First-principles data

unsupported (100) nanosheet comprising 6 cationic layers of orthorhombic Pca21-ZrO2, polar c axis, 1 O replaced with F (2 F per O) on each face of a 26 Å² surface cell / r2SCAN on r2SCAN+rVV10 geometries (remark: not checked against measurements) / surface energy (mean of both faces, relative to the crystal and free HF and H2O at 0 K): -0.13 J/m² / energy relative to the bulk monoclinic (P21/c) phase and free HF and H2O at 0 K: 16.3 meV per cation / energy of the crystal that it was cut from relative to the bulk monoclinic (P21/c) phase: 50.0 meV per cation / energy change from the bare film (per O replaced by 2 F, taking up HF and giving off H2O, negative if favorable): -2.619 eV / magnitude of the difference between its faces' vacuum levels: 0.00 eV
a free-standing (001) film of 6 cation layers cut from monoclinic (P21/c) HfO2, with 2 HCl taken up on each face per 26 Å² cell / r2SCAN on r2SCAN+rVV10 geometries (remark: not checked against measurements) / surface energy (mean of both faces, relative to the crystal and free HCl at 0 K): -0.07 J/m² / energy relative to the bulk monoclinic (P21/c) phase and free HCl at 0 K: -18.0 meV per cation / energy change from the bare film (per HCl taken up, negative if favorable): -1.508 eV
T-phase (P42/nmc) Hf0.5Zr0.5O2 (100) film with 8 layers of metal ions and vacuum on both sides, indices based on a 3.6 × 3.6 × 5.2 Å unit cell, layered Hf/Zr ordering, 5 adsorbed H2O per face, 37 Å² surface cell / LDA on r2SCAN+rVV10 geometries (remark: the same calculation in r2SCAN+rVV10 missed its lab check) / surface energy (mean of both faces, relative to the crystal and free H2O at 0 K): -1.40 J/m²